1. WTi5N3 [P3m1]: DFT-PBEsol density of states within about 0.2 eV of the Fermi energy 0.660 states/eV per atom
2. HfV2C2N [P3m1], on the lattice of HfTi2C2N: optB86b-vdW density of states within about 0.2 eV of the Fermi energy 0.421 states/eV per atom
3. Z-phase TaCrN: OFR2 density of states within about 0.2 eV of the Fermi energy 0.354 states/eV per atom
4. VWCu2 [Cmmm]: optB86b-vdW density of states within about 0.2 eV of the Fermi energy 1.050 states/eV per atom, ⟨v_F⟩ 3.579 10⁵ m/s
5. Zr3S5Te [P3m1]: revTPSS density of states within about 0.2 eV of the Fermi energy 0.221 states/eV per atom
6. CuAg [P4/nmm]: WC density of states within about 0.2 eV of the Fermi energy 0.284 states/eV per atom
7. ZrTiSi2 [Amm2]: r2SCAN+SOC density of states within about 0.2 eV of the Fermi energy 0.309 states/eV per atom, ⟨v_F⟩ 3.915 10⁵ m/s
8. ZrTa3C4 [I4/mmm]: GAM density of states within about 0.2 eV of the Fermi energy 0.291 states/eV per atom
9. WIr7 [Fm-3m]: DFT-PBEsol density of states within about 0.2 eV of the Fermi energy 0.703 states/eV per atom, G_H 243.7 GPa, VRH-averaged elastic modulus E 603.4 GPa, C11 643.0 GPa, C12 254.8 GPa, C44 283.7 GPa
10. BaOsO3 [Pm-3m]: hybrid DFT (HSE06) density of states within about 0.2 eV of the Fermi energy 0.663 states/eV per atom
11. HfSiC2 [Pmn21]: DFT (r2SCAN) density of states within about 0.2 eV of the Fermi energy 0.142 states/eV per atom
12. SrIrCoSi2 [I-4m2]: LAK density of states within about 0.2 eV of the Fermi energy 0.277 states/eV per atom